Simulation summary

Compound & Method & Remark & Computed insulator band gap [eV] \\
\hline
amorphous SrTiO$_3$ on GaN & dielectric-dependent PBE0 & a learned potential made the glass & 5.746 \\